Simulation summary

formula & method & remark & log₁₀ of the forward rate constant k$_f$ (s⁻¹) at 200 °C & log₁₀ of the forward rate constant k$_f$ (s⁻¹) at 300 °C & log₁₀ of the forward rate constant k$_f$ (s⁻¹) at 400 °C & log₁₀(k_−1/s⁻¹), reverse step, per site with θ = 1 for each reacting adsorbate, T = 300 °C \\
\hline
the reaction COH* → CO* + H* on Ru(10-15) & harmonic transition-state theory on r2SCAN+rVV10//rev-vdW-DF2 & the same calculation in rev-vdW-DF2 missed its lab check on barriers & 9.7 & 10.2 & 10.6 & 0.1 \\